At the DFT-PBE level, orthorhombic lithium barium lanthanum germanide Li2BaLaGe3 in Cmcm, No. 63 shows an atomic volume of 24.1 Å³ per atom. At the VASP (RPBE) level, a surface layer of Pt3Au on the (111) face of iridium shows a lowest exchange energy Eex with the second layer of 0.79 eV, an oxygen reduction overpotential of 0.512 V, an overpotential η of hydrogen evolution of 0.03 V and a dissolution potential (E_diss) of 1.33 V. At the hybrid DFT (HSE06) level, HfGeS4 in C2/m shows a calculated direct band gap of 2.08 eV. According to DFT (r2SCAN), YAgSn in P63mc has a crystal density of 7.34 g/cm^3, an E_compound − E_competing phases of -83 meV per atom, a cohesive energy of the solid of 4.08 eV per atom and a DOS at the Fermi level of 0.13 per eV per atom. According to DFT (r2SCAN), an orthorhombic actinium nickel germanide AcNiGe2(001) slab in Pmmn, No. 59 (spin-unpolarized) has an E_surf of 1.03 J/m². According to DFT (LDA), rhombohedral strontium calcium mercury oxide SrCaHg2O4 in R-3m, No. 166 has a calculated direct band gap of 2.50 eV. According to r2SCAN+rVV10, cubic W-Tc-Sn compound W2TcSn in Fm-3m, No. 225 has a magnetic moment per atom of 0.00 Bohr magnetons per atom. According to r2SCAN+rVV10, a tetragonal thallium aluminum fluoride Tl2AlF5(110) slab in P4/mmm, No. 123 has an E_surf of 0.26 J/m².